Computed values

gas-phase reaction HCl + Si(OCH3)(OSiH3)3 → Si(OH)(OSiH3)3 + CH3Cl, second reactant: a molecular model of a methoxy group; surface modeled: silica by PW6B95-D3(BJ)//ωB97X-D3(BJ) (remark: not checked against measurements) => H(products) − H(reactants) at 298 K -22.6 kJ/mol